1. CsP₁₅ (space group No. 2): r²SCAN+rVV10 shifted to the HSE06 gap long-wavelength refractive index 2.73, high-frequency dielectric constant 7.47, refractive index at a wavelength of 589 nm 3.06, long-wavelength Δn 0.377, birefringence at a wavelength of 589 nm 0.604, optical absorption edge at 1 μm⁻¹ (direct transitions only) 2.33 eV
2. TlScTe2 (space group R-3m): r²SCAN+rVV10 shifted to the HSE06 gap long-wavelength refractive index 3.20, high-frequency dielectric constant 10.2, refractive index at a wavelength of 589 nm 4.08, long-wavelength Δn 0.109, birefringence at a wavelength of 589 nm 0.292, optical absorption edge at 1 μm⁻¹ (direct transitions only) 1.70 eV
3. scheelite lutetium niobate (space group No. 88): r²SCAN shifted to the HSE06 gap long-wavelength refractive index 2.13, high-frequency dielectric constant 4.52, refractive index at a wavelength of 589 nm 2.17, long-wavelength Δn 0.093, birefringence at a wavelength of 589 nm 0.101, Vd 38
4. C₂₀H₂₂Ag₂F₁₂O₄S₄ (space group No. 2): r²SCAN+rVV10 shifted to the HSE06 gap long-wavelength refractive index 1.68, high-frequency dielectric constant 2.83, refractive index at a wavelength of 589 nm 1.72, long-wavelength Δn 0.117, birefringence at a wavelength of 589 nm 0.148, Vd 26
5. CdCeBa₂S₅ (space group No. 36): r²SCAN+rVV10 shifted to the HSE06 gap long-wavelength refractive index 2.40, high-frequency dielectric constant 5.74, refractive index at a wavelength of 589 nm 2.63, long-wavelength Δn 0.110, birefringence at a wavelength of 589 nm 0.185, optical absorption edge at 1 μm⁻¹ (direct transitions only) 2.36 eV
6. K2NaGaAs2 (space group Ibam): r²SCAN+rVV10 shifted to the HSE06 gap long-wavelength refractive index 2.66, high-frequency dielectric constant 7.07, refractive index at a wavelength of 589 nm 3.26, long-wavelength Δn 0.177, birefringence at a wavelength of 589 nm 0.211, optical absorption edge at 1 μm⁻¹ (direct transitions only) 1.85 eV
7. LaCoIrO6 (space group P312): r²SCAN+U shifted to the HSE06 gap long-wavelength refractive index 2.59, high-frequency dielectric constant 6.73, refractive index at a wavelength of 589 nm 3.42, long-wavelength Δn 0.127, birefringence at a wavelength of 589 nm 0.203, optical absorption edge at 1 μm⁻¹ (direct transitions only) 1.76 eV
8. C₁₃H₈N₂OTe (space group No. 5): r²SCAN+rVV10 shifted to the HSE06 gap long-wavelength refractive index 2.12, high-frequency dielectric constant 4.49, refractive index at a wavelength of 589 nm 2.57, long-wavelength Δn 0.787, birefringence at a wavelength of 589 nm 1.486, optical absorption edge at 1 μm⁻¹ (direct transitions only) 2.07 eV
9. ordered RbI₀.₈Br₀.₂ (space group No. 71): r²SCAN+rVV10 shifted to the HSE06 gap long-wavelength refractive index 1.68, high-frequency dielectric constant 2.83, refractive index at a wavelength of 589 nm 1.72, long-wavelength Δn 0.002, birefringence at a wavelength of 589 nm 0.002, Vd 29
10. MoScSr₂O₆ (space group No. 12): r²SCAN+U shifted to the HSE06 gap long-wavelength refractive index 2.22, high-frequency dielectric constant 4.92, refractive index at a wavelength of 589 nm 2.31, long-wavelength Δn 0.063, birefringence at a wavelength of 589 nm 0.065, optical absorption edge at 1 μm⁻¹ (direct transitions only) 2.83 eV
11. CdBa₂S₃ (space group No. 62): r²SCAN+rVV10 shifted to the HSE06 gap long-wavelength refractive index 2.24, high-frequency dielectric constant 5.03, refractive index at a wavelength of 589 nm 2.35, long-wavelength Δn 0.031, birefringence at a wavelength of 589 nm 0.038, Vd 16
12. RbLiHo2O4 (space group Cmcm): r²SCAN shifted to the HSE06 gap long-wavelength refractive index 1.84, high-frequency dielectric constant 3.39, refractive index at a wavelength of 589 nm 1.87, long-wavelength Δn 0.032, birefringence at a wavelength of 589 nm 0.035, Vd 44